Q: What does PBEsol give for hexagonal NiTiSc in P-62m, #189?
A: The density of states within about 0.4 eV of the Fermi level is 0.930 states/eV per atom.

Task: estimate the r2SCAN result for substitutional Cd on the Na site (site 1 of 2) in tetragonal TaNa3S4 in I-42m, #121 (1 out of 15).
Answer: net spin moment of the cell 1 μB and largest spin moment on one atom 0.143 μB

Q: What does SOGGA give for orthorhombic NiVNb2 in Ama2, #40?
A: The density of states within about 0.4 eV of the Fermi level is 1.222 states/eV per atom and the energy of mixing from V3Ni and Nb3Ni in the Pm-3n structure is 38.28 meV/atom.

Task: estimate the r2SCAN result for orthorhombic CuMgBaSe3 in Cmcm, #63.
Answer: lattice constant a 4.113 Å, lattice constant b 13.57 Å and lattice constant c 10.41 Å

Task: estimate the PBEsol result for monoclinic La6As3Bi2Sb in C2/m, #12.
Answer: mean distance from Bi to its 6 nearest neighbours 3.172 Å and mean distance from Sb to its 6 nearest neighbours 3.147 Å

Task: estimate the HSE06 result for a (010)-oriented surface of monoclinic Bi2Sr2O2Te3 in C2/m, #12 (4.2 Å thick film).
Answer: electron affinity 3.00 eV

Q: What does SOGGA give for WMnFeAl in F-43m (remark: doubtful: it includes the strain energy of another functional's geometry)?
A: The formation energy is -0.28 eV per atom.

Q: What does r2SCAN give for the (110) surface of Fr3IrF6 in Fm-3m (13.6 Å film) (remark: doubtful: the cells may differ in a second way, such as a distortion that only some of them made, so their differences needn't come from the stated change)?
A: The electron affinity is 1.30 eV.

Task: estimate the MACE-MPA-0 (machine-learned potential) result for a (110)-oriented surface of tetragonal Ru2Ti3 in P4/mmm, #123 (6.5 Å thick film).
Answer: surface energy 2.24 J/m²

Q: What does LDA give for the (110) surface of NbRuNiAl in F-43m (10.7 Å film)?
A: The work function is 4.62 eV.

Task: estimate the PBEsol result for substitutional Bi on the Ge site (next to 3 Hf and 6 Ru) in monoclinic RuHfGe in Cc, #9 (1 out of 12).
Answer: substitution energy 2.37 eV

Task: estimate the r2SCAN result for the (110) surface of Ti2CrIr in Fm-3m (4.3 Å film).
Answer: mean distance to the nearest neighbour 2.571 Å, distance between the film's outermost nuclei 2.364 Å and shortest distance between two atoms 2.528 Å

Q: What does rVV10 give for trigonal Ga2Mn2Se5 in P-3m1, #164 (remark: not the ground state)?
A: The density of states within about 0.2 eV of the Fermi level is 0.283 states/eV per atom, the shear modulus (Hill average) is 18.59 GPa, the Young's modulus (Hill average) is 47.60 GPa, the elastic constant C11 is 71.56 GPa, the elastic constant C12 is 25.07 GPa and the elastic constant C13 is 17.56 GPa.

Q: What does SevenNet-l3i5 (machine-learned potential) give for substitutional Ag on the Au site in tetragonal Au2YMg2 in I4/mmm, #139 (1 out of 10)?
A: The substitution energy is 1.12 eV.

Task: estimate the PBEsol result for Co substituting for Pt in Zr4PtCu in P4/mmm (1 in 4).
Answer: substitution energy 1.60 eV

Task: estimate the LDA result for a sheet of Sn2PtS6 in C2/m (1 layer).
Answer: mean electron effective mass 0.74 electron masses

Q: What does PBEsol give for a (001)-oriented surface of tetragonal CdAs2 in P4_12_12, #92 (5.1 Å thick film)?
A: The calculated smallest direct gap is 1.446 eV.

Task: estimate the r2SCAN+rVV10 result for substitutional Ni on the Pt site (site 1 of 3) in tetragonal Al3Pt4La2Si in P-4m2, #115 (1 out of 16).
Answer: substitution energy 1.51 eV

Task: estimate the HISS result for neutral antisite Bi on the Pd sublattice in rhombohedral Bi8Pd3Pt in R-3, #148 (24-atom host supercell).
Answer: density of states within about 0.4 eV of the Fermi level 0.399 states/eV per atom

Task: estimate the r2SCAN result for a (11-20)-oriented surface of hexagonal Pt2YGe in P6_3/mmc, #194 (10.8 Å thick film).
Answer: surface energy 1.37 J/m²

Q: What does HSE06 give for Cd substituting for Mg in half-Heusler MgNiSb in F-43m (25% Cd)?
A: The density of states within about 0.4 eV of the Fermi level is 0.376 states/eV per atom.

Q: What does LDA give for Mn substituting for Ga (site 1 of 2) in hexagonal Ga2S3 in P61 (1 in 12)?
A: The net spin moment of the cell is 4 μB and the largest spin moment on one atom is 4.289 μB.

Q: What does r2SCAN give for substitutional Cu on the Co site (12-fold site) in cubic Co21B6Sn2 in Fm-3m, #225 (1 out of 21)?
A: The density of states within about 0.4 eV of the Fermi level is 0.887 states/eV per atom, the spin polarisation near the Fermi level is -53.19 %, the net spin moment of the cell is 22.85 μB and the largest spin moment on one atom is 1.592 μB.

Task: estimate the HSE06 result for neutral interstitial Al in monoclinic Al4MgO7 in C2/c, #15 (48-atom host supercell).
Answer: largest shift of a host atom 0.599 Å